monoclinic sodium hydroxide in P2_1/m, -3% strain along [100], no Poisson relaxation | GGA-PBE | energy relative to the unstrained cell: 3.137 meV/atom | uniaxial stress, positive in tension: -2.622 GPa
tetragonal ordered SrTi0.5Zr0.5O3 in P4/mmm | SevenNet-l3i5 (machine-learned potential) | energy of formation: -3.15 eV per atom